Computed values

Formula  Space group  Theory  Result
KNa3Au2P2  Pm  DFT (r2SCAN)  electron effective mass along [010] 0.098 mₑ; electron effective mass me* at 3° from c 0.48 mₑ; electron effective mass m* along a direction tilted 3° from the reciprocal axis a* 0.81 mₑ
LiAcSnSe3  P21/m  r2SCAN+rVV10  calculated direct gap Eg^dir 1.72 eV; calculated band-gap energy (incl. SOC) 1.58 eV
FeNiPt  Cc  hybrid DFT (HSE06)  calculated band gap 0.0 eV
Fe3Co  P4/mmm  DFT (r2SCAN)  average QTAIM atomic volume of Fe 11.3 Å³; average QTAIM atomic volume of Co 12.0 Å³